[rev-vdW-DF2] Cu in place of one Mo atom in the top plane of the Mo(110) surface: height of Cu above the clean surface's top atoms = -0.02 Å, displacement of Cu from the lattice site = 0.02 Å, distance from Cu to the nearest Mo = 2.67 Å, Bader charge of Cu = -0.39 e, largest displacement of a host atom = 0.08 Å
[rev-vdW-DF2] δ-Ni2Si(100) slab in which one Ni atom 3.8 Å below the Ni-terminated surface is replaced by Cu, indexed with b < a < c: height of Cu above the clean surface's top atoms = -3.78 Å, displacement of Cu from the lattice site = 0.03 Å, distance from Cu to the nearest Si = 2.36 Å, distance from Cu to the nearest Ni = 2.53 Å, Bader charge of Cu = -0.13 e, largest displacement of a host atom = 0.09 Å
[rev-vdW-DF2] one Cu atom filling a monovacancy 4.4 Å beneath the W(110) surface: height of Cu above the clean surface's top atoms = -4.46 Å, displacement of Cu from the lattice site = 0.04 Å, distance from Cu to the nearest W = 2.73 Å, Bader charge of Cu = -0.22 e, largest displacement of a host atom = 0.06 Å
[rev-vdW-DF2] single substitutional Cu impurity in the surface plane of Pt(111): height of Cu above the clean surface's top atoms = -0.03 Å, displacement of Cu from the lattice site = 0.03 Å, distance from Cu to the nearest Pt = 2.75 Å, Bader charge of Cu = 0.38 e, largest displacement of a host atom = 0.04 Å
[rev-vdW-DF2] substitutional Cu at a top-layer Si site of the Si-terminated NiSi2(111) surface: height of Cu above the clean surface's top atoms = -0.27 Å, displacement of Cu from the lattice site = 0.27 Å, distance from Cu to the nearest Ni = 2.39 Å, distance from Cu to the nearest Si = 2.45 Å, Bader charge of Cu = 0.00 e, largest displacement of a host atom = 0.13 Å
[rev-vdW-DF2] substitutional Cu at a top-layer Si site of the Si-terminated IrSi(011) surface, indexed with b < a < c: height of Cu above the clean surface's top atoms = 0.21 Å, displacement of Cu from the lattice site = 0.23 Å, distance from Cu to the nearest Si = 2.53 Å, distance from Cu to the nearest Ir = 2.56 Å, Bader charge of Cu = 0.18 e, largest displacement of a host atom = 0.22 Å